Calculated properties

ωB97X-D3(BJ) predicts that the reactant complex of the gas-phase ligand exchange Ga(CH3)2F + Al(CH3)3 → Ga(CH3)3 + Al(CH3)2F (singlet) has an Al-F internuclear distance for the bond formed in going from reactants to products of 3.47 Å and a Mayer bond order (MBO) of the Al–F bond created during the reaction of 0.00.
ωB97X-D3(BJ) gives the product complex of the gas-phase ligand exchange MoO2F2 + Al(N(CH3)2)3 → MoO2(N(CH3)2)F + Al(N(CH3)2)2F (singlet) an Al-F internuclear distance for the bond formed in going from reactants to products of 1.67 Å and a Mayer bond order (MBO) of the Al–F bond created during the reaction of 1.08.
ωB97X-D3(BJ) gives the reactant complex of the gas-phase protolysis AlF3 + CH3C(O)OH → Al(CH3C(O)O)F2 + HF (singlet) a r(Al–F) of the scissile bond of 1.71 Å, an Al-F MBO (bond broken on reaction) of 0.86, a r(H–O) of the scissile bond of 1.01 Å, a H-O MBO (bond broken on reaction) of 0.85, an Al-O internuclear distance for the bond formed in going from reactants to products of 1.87 Å and a Mayer bond order (MBO) of the Al–O bond created during the reaction of 0.64.